DFT results

Fe2O(PO4) [C2/c]
functional: r2SCAN+U
E<sub>form</sub>: -2.08 eV per atom